Calculated properties

ordered Cd$_{0.5}$Zn$_{0.5}$S(11-20) (R3m, rhombohedral) (film thickness 5.9 Å) was studied in HSE06, where its electron affinity χ equals 3.5 eV.

Within optB88-vdW, ZrS$_2$(100) (Pca2$_1$, orthorhombic) (film thickness 6.4 Å) is found to have an electron affinity χ of 3.5 eV.

Within PBEsol, the (11-20) surface of Li2NbBiO6 (R-3) (7.8 Å film) is found to have an electron affinity χ of 6.0 eV.

Within LDA, ScAlSb$_2$(11-20) (R3m, rhombohedral) (film thickness 8.9 Å) (remark: doubtful: the cells may differ in a second way, such as a distortion that only some of them made, so their differences needn't come from the stated change) is found to have an electron affinity χ of 4.9 eV.